First-principles data

Crystal	Symmetry	Functional	Range-separation parameter μ [Å⁻¹]
In(SH)S	R3m, rhombohedral	a fit to the RPA's screening (on r²SCAN's bands)	1.20
zinc-blende GaP	F-43m	a fit to the RPA's screening (on r²SCAN's bands)	1.24
KH	Fm-3m, cubic	a fit to the RPA's screening (on r²SCAN's bands)	1.15
Ga2GeSe2	P3m1	a fit to the RPA's screening (on r²SCAN's bands)	1.18
K3Pb2Sn4H3	P31m	a fit to the RPA's screening (on r²SCAN's bands)	1.06
KAuTe	Pmma, orthorhombic	a fit to the RPA's screening (on r²SCAN's bands)	1.12
MgIn2SiP4	I-42m, tetragonal	a fit to the RPA's screening (on r²SCAN's bands)	1.20
ZnO	-	a fit to the RPA's screening (on r²SCAN's bands)	1.38
BeAl2O4	R32	a fit to the RPA's screening (on r²SCAN's bands)	1.31
RbLi2AcF6	P4/mmm, tetragonal	a fit to the RPA's screening (on r²SCAN's bands)	1.49
CsNa2BP2	I4/mmm, tetragonal	a fit to the RPA's screening (on r²SCAN's bands)	1.10
Ca3In2N4	Pnnm, orthorhombic	a fit to the RPA's screening (on r²SCAN's bands)	1.34
TlAgSe	P4/nmm, tetragonal	a fit to the RPA's screening (on r²SCAN's bands)	1.23
TlHCl2	I4/mcm, tetragonal	a fit to the RPA's screening (on r²SCAN's bands)	1.20
Ba3SbCl3	Pm-3m, cubic	a fit to the RPA's screening (on r²SCAN's bands)	1.09
Zn4PTe2I	I-4	a fit to the RPA's screening (on r²SCAN's bands)	1.18
BaSrIn4P4	P-3m1	a fit to the RPA's screening (on r²SCAN's bands)	1.19
PbCN2	C2/m, monoclinic	a fit to the RPA's screening (on r²SCAN's bands)	1.24
NaZr2N3	Immm, orthorhombic	a fit to the RPA's screening (on r²SCAN's bands)	1.41
Ba3SnS4	R3m	a fit to the RPA's screening (on r²SCAN's bands)	1.19
CsF3	R-3m, rhombohedral	a fit to the RPA's screening (on r²SCAN's bands)	1.29
YSbBr6	R3, rhombohedral	a fit to the RPA's screening (on r²SCAN's bands)	1.17
Zn2P2Se6	R-3, rhombohedral	a fit to the RPA's screening (on r²SCAN's bands)	1.24
zinc blende CdSe	-	a fit to the RPA's screening (on r²SCAN's bands)	1.17